DFT results

[DD-PBE0 on HSE06 geometries] corundum (aluminum oxide), H interstitial paired with a Zr-for-Al substitution (Hᵢ–Zr_Al), spin-1/2 center with charge +1 and roughly C1 symmetry (remark: this charge is never the stable one): net spin on all the Al atoms = 0.01 electrons, net spin on all the H atoms = 0.55 electrons, net spin on all the O atoms = 0.34 electrons, net spin on all the Zr atoms = 0.11 electrons
[r2SCAN on HSE06 geometries] wurtzite aluminum nitride, Ti-for-Al substitution paired with an O-for-N substitution (Ti_Al–O_N), spin-3/2 center with charge -1 and roughly C1 symmetry: net spin on all the Al atoms = 0.56 electrons, net spin on all the N atoms = 0.44 electrons, net spin on all the O atoms = 0.13 electrons, net spin on all the Ti atoms = 1.87 electrons